Simulation summary

Formula, Symmetry, Method, max. atomic spin moment ms [μ_B]
YMnTeO6, C2/c, PBE+U, 3.850